PBEsol ΔSCF on r²SCAN+rVV10 geometries run on pristine Cu(111), surface Cu atom (bonded to 9 Cu, and to O of the adsorbate; 0.1 Å above the adsorbate-free surface's top heavy atom) beside intact adsorbed benzaldehyde, surface concentration Γ = 1.14 nm⁻² (remark: its lab check passed, but had no case like this) finished: Fermi-referenced Cu 2p3/2 XPS binding energy calibrated to a single measured peak = 932.54 eV, XPS chemical shift of Cu 2p3/2 from the substrate component = -0.27 eV